Calculated properties

- AuBi2Sb2 (C2/m, #12), 121Sb Mössbauer effect: r²SCAN+rVV10 isomeric shift of Sb referred to InSb -2.34 mm/s, eQV_zz(Sb) 2.81 mm/s, main component Vzz of the EFG tensor at Sb -6.40 ×10²¹ V/m², EFG asymmetry parameter η at the Sb site 0.18
- SrNiSb (P63/mmc, #194), 121Sb Mössbauer effect: r²SCAN+rVV10 isomeric shift of Sb referred to InSb 1.83 mm/s, eQV_zz(Sb) 0.38 mm/s, main component Vzz of the EFG tensor at Sb -0.88 ×10²¹ V/m², EFG asymmetry parameter η at the Sb site 0.00
- Sc6MgSb2 (P-62m, #189), 121Sb Mössbauer effect: DFT-r2SCAN isomeric shift of Sb referred to InSb 1.75 mm/s, eQV_zz(Sb) -0.97 mm/s, main component Vzz of the EFG tensor at Sb 2.21 ×10²¹ V/m², EFG asymmetry parameter η at the Sb site 0.00
- Pd8Sb (I4/mmm, #139), 121Sb Mössbauer effect: DFT-r2SCAN isomeric shift of Sb referred to InSb 1.58 mm/s, eQV_zz(Sb) -1.03 mm/s, main component Vzz of the EFG tensor at Sb 2.36 ×10²¹ V/m², EFG asymmetry parameter η at the Sb site 0.00
- Ti4Sb (Imma, #74), 121Sb Mössbauer effect: DFT-r2SCAN isomeric shift of Sb referred to InSb 2.97 mm/s, eQV_zz(Sb) 3.12 mm/s, main component Vzz of the EFG tensor at Sb -7.12 ×10²¹ V/m², EFG asymmetry parameter η at the Sb site 0.86
- Zr2Pt2AlSb (I-42d), 121Sb Mössbauer spectrum: DFT-r2SCAN isomeric shift of Sb referred to InSb 2.04 mm/s, eQV_zz(Sb) -0.45 mm/s, main component Vzz of the EFG tensor at Sb 1.03 ×10²¹ V/m², EFG asymmetry parameter η at the Sb site 0.00
- SbAsF8 (P21/m), 121Sb Mössbauer spectrum: r²SCAN+rVV10 isomeric shift of Sb referred to InSb 9.69 mm/s, eQV_zz(Sb) -3.22 mm/s, main component Vzz of the EFG tensor at Sb 7.34 ×10²¹ V/m², EFG asymmetry parameter η at the Sb site 0.52
- Mg2Pt3Sb (R-3m, #166), 121Sb Mössbauer effect: DFT-r2SCAN isomeric shift of Sb referred to InSb 2.73 mm/s, eQV_zz(Sb) 2.32 mm/s, main component Vzz of the EFG tensor at Sb -5.29 ×10²¹ V/m², EFG asymmetry parameter η at the Sb site 0.00
- La8RhSb2 (C2/m, #12), 121Sb Mössbauer effect: DFT-r2SCAN isomeric shift of Sb referred to InSb 1.28 mm/s, eQV_zz(Sb) 1.70 mm/s, main component Vzz of the EFG tensor at Sb -3.87 ×10²¹ V/m², EFG asymmetry parameter η at the Sb site 0.63
- AgMoSbO6 (P-31c, #163), 121Sb Mössbauer effect: DFT-r2SCAN isomeric shift of Sb referred to InSb 7.53 mm/s, eQV_zz(Sb) -0.73 mm/s, main component Vzz of the EFG tensor at Sb 1.67 ×10²¹ V/m², EFG asymmetry parameter η at the Sb site 0.00
- LaCu2Sb2O4Te2 (I4/mmm), 121Sb Mössbauer spectrum: r²SCAN+rVV10 isomeric shift of Sb referred to InSb -6.06 mm/s, eQV_zz(Sb) 8.28 mm/s, main component Vzz of the EFG tensor at Sb -18.9 ×10²¹ V/m², EFG asymmetry parameter η at the Sb site 0.00
- KCdSbTe3 (P21/m, #11), 121Sb Mössbauer effect: r²SCAN+rVV10 isomeric shift of Sb referred to InSb -6.69 mm/s, eQV_zz(Sb) 3.52 mm/s, main component Vzz of the EFG tensor at Sb -8.02 ×10²¹ V/m², EFG asymmetry parameter η at the Sb site 0.06
- CoSb2F8 (C2/m, #12), 121Sb Mössbauer effect: r²SCAN+rVV10 isomeric shift of Sb referred to InSb -6.21 mm/s, eQV_zz(Sb) 15.82 mm/s, main component Vzz of the EFG tensor at Sb -36.1 ×10²¹ V/m², EFG asymmetry parameter η at the Sb site 0.42
- Sc2Cu2Sb (P4/mbm), 121Sb Mössbauer spectrum: DFT-r2SCAN isomeric shift of Sb referred to InSb 1.92 mm/s, eQV_zz(Sb) 5.73 mm/s, main component Vzz of the EFG tensor at Sb -13.1 ×10²¹ V/m², EFG asymmetry parameter η at the Sb site 0.00
- Ti6AlSb (Amm2, #38), 121Sb Mössbauer effect: DFT-r2SCAN isomeric shift of Sb referred to InSb 2.83 mm/s, eQV_zz(Sb) -1.46 mm/s, main component Vzz of the EFG tensor at Sb 3.32 ×10²¹ V/m², EFG asymmetry parameter η at the Sb site 0.72
- RhSbP (P21/c, #14), 121Sb Mössbauer effect: DFT-r2SCAN isomeric shift of Sb referred to InSb -0.28 mm/s, eQV_zz(Sb) 4.31 mm/s, main component Vzz of the EFG tensor at Sb 9.83 ×10²¹ V/m², EFG asymmetry parameter η at the Sb site 0.97
- Mn3Ni12Sb (P4/mmm, #123), 121Sb Mössbauer effect: DFT-r2SCAN isomeric shift of Sb referred to InSb 2.96 mm/s, eQV_zz(Sb) -1.72 mm/s, main component Vzz of the EFG tensor at Sb 3.93 ×10²¹ V/m², EFG asymmetry parameter η at the Sb site 0.00
- CuSbTe2 (Pnma), 121Sb Mössbauer spectrum: r²SCAN+rVV10 isomeric shift of Sb referred to InSb -4.80 mm/s, eQV_zz(Sb) 7.09 mm/s, main component Vzz of the EFG tensor at Sb -16.2 ×10²¹ V/m², EFG asymmetry parameter η at the Sb site 0.15
- Na2CeSbTe4 (P2/m), 121Sb Mössbauer spectrum: r²SCAN+rVV10 isomeric shift of Sb referred to InSb -7.17 mm/s, eQV_zz(Sb) -1.08 mm/s, main component Vzz of the EFG tensor at Sb 2.47 ×10²¹ V/m², EFG asymmetry parameter η at the Sb site 0.64
- Ta4GeC2Sb (P-6m2, #187), 121Sb Mössbauer effect: DFT-r2SCAN isomeric shift of Sb referred to InSb 1.05 mm/s, eQV_zz(Sb) 4.01 mm/s, main component Vzz of the EFG tensor at Sb -9.16 ×10²¹ V/m², EFG asymmetry parameter η at the Sb site 0.00
- CaSnSb (P4/nmm, #129), 121Sb Mössbauer effect: r²SCAN+rVV10 isomeric shift of Sb referred to InSb 0.62 mm/s, eQV_zz(Sb) -11.64 mm/s, main component Vzz of the EFG tensor at Sb 26.6 ×10²¹ V/m², EFG asymmetry parameter η at the Sb site 0.00
- aluminum antimonide, 121Sb Mössbauer effect: r²SCAN+rVV10 isomeric shift of Sb referred to InSb 1.46 mm/s, eQV_zz(Sb) 0.00 mm/s
- Ca3Au2Sb (P-3m1, #164), 121Sb Mössbauer effect: DFT-r2SCAN isomeric shift of Sb referred to InSb 0.84 mm/s, eQV_zz(Sb) -1.88 mm/s, main component Vzz of the EFG tensor at Sb 4.28 ×10²¹ V/m², EFG asymmetry parameter η at the Sb site 0.00
- YMo2SbO9 (C2/c, #15), 121Sb Mössbauer effect: DFT-r2SCAN isomeric shift of Sb referred to InSb -3.77 mm/s, eQV_zz(Sb) 17.49 mm/s, main component Vzz of the EFG tensor at Sb -39.9 ×10²¹ V/m², EFG asymmetry parameter η at the Sb site 0.05